DFT results

manganese(III) oxide (Mn2O3) (R-3) (double counting: following, kelvin: 600) was studied in PBEsol+DMFT at 600 K, where its magnetic ions' share of the states at the poorer edge of the gap by DMFT, taken as 0 if there is no gap or a wide band sets it equals 43 %.